First-principles data

Task: estimate the PBE0-D3(BJ) on r2SCAN+rVV10 geometries result for the reaction Si-H + H2O → Si-OH + H2 of one molecule with one Si-H bond in hydrogenated amorphous silicon nitride (SiN:H) with 20% H (modelled as Si44N62H26) (at one 1.48 Å bond picked as typical, with the attacked Si bonded to H at 1.48, N at 1.74, N at 1.75 and N at 1.78 Å, and the leaving H to 1 Si) (remark: the glass is a bond-switching model).
Answer: theoretical gap of the cell at Γ (before the molecule comes) 5.20 eV, theoretical gap of the cell at Γ (with the molecule beside it, before it reacts) 5.21 eV, theoretical gap of the cell at Γ (at the transition state) 5.23 eV and theoretical gap of the cell at Γ (in the product) 5.21 eV